First-principles data

formula  space group  system  theory  remark  formation energy [eV]
tetragonal Sc2TiPt9  #123  neutral platinum monovacancy (site 3 of 4), 24-atom cell, from the pure elements  rev-vdW-DF2  doubtful: it includes the strain energy of another functional's geometry  2.32
rhombohedral InGa4PSb4  #160  neutral native gallium interstitial, 30-atom cell, from the pure elements  hybrid DFT (HSE06)  doubtful: it includes the strain energy of another functional's geometry  1.90
orthorhombic Nb14RuPt  #65  neutral niobium monovacancy (site 4 of 6), 32-atom cell, from the pure elements  DFT (PBEsol)  -  2.82
monoclinic Ba3Rh7B2  #12  neutral rhodium monovacancy (6-fold site), 36-atom cell, from the pure elements  DFT (PBEsol)  -  1.28
hexagonal Sc10Ge3Te3  #189  neutral scandium antisite on the tellurium site, 32-atom cell, from the pure elements  rev-vdW-DF2  doubtful: it includes the strain energy of another functional's geometry  3.11
cubic PtSbAs  #198  neutral arsenic antisite on the platinum site, 48-atom cell, from the pure elements  DFT (r2SCAN)  -  2.89
tetragonal VTiTaO6  #102  neutral vanadium antisite on the titanium site, 36-atom cell, from the pure elements  SCAN+rVV10  doubtful: it includes the strain energy of another functional's geometry  2.31
tetragonal Ga5As3Sb2  #119  neutral antimony monovacancy, 30-atom cell, from the pure elements  TPSS  doubtful: it includes the strain energy of another functional's geometry  2.35
cubic ScZrRu2  #225  neutral zirconium monovacancy, 32-atom cell, from the pure elements  DFT (PBEsol)  -  5.73
hexagonal CaYPt4In2  #187  neutral indium antisite on the yttrium site, 32-atom cell, from the pure elements  r²SCAN+SOC  doubtful: it includes the strain energy of another functional's geometry  2.42
trigonal Sn3PtS6Se2  #156  neutral sulfur antisite on the selenium site (next to 3 Pt), 36-atom cell, from the pure elements  PET-OMat-S (machine-learned potential)  doubtful: it includes the strain energy of another functional's geometry  -0.05
tetragonal HfNbIn  #107  neutral hafnium antisite on the indium site, 27-atom cell, from the pure elements  DFT (PBEsol)  -  0.09
rhombohedral Ba2PI  #166  neutral phosphorus monovacancy, 28-atom cell, from the pure elements  r²SCAN+D4  doubtful  3.64
tetragonal Tl6SI4  #128  neutral thallium monovacancy (site 1 of 2), 44-atom cell, from the pure elements  r²SCAN+rVV10  -  1.88
orthorhombic MnCo4Ga3  #47  neutral gallium monovacancy (8-fold site), 32-atom cell, from the pure elements  optPBE-vdW  doubtful: it includes the strain energy of another functional's geometry  2.31
Ge8S3Se5  P1  neutral S-on-Se antisite (site 3 of 4), 32-atom cell, from the pure elements  hybrid DFT (HSE06)  doubtful: it includes the strain energy of another functional's geometry  -0.09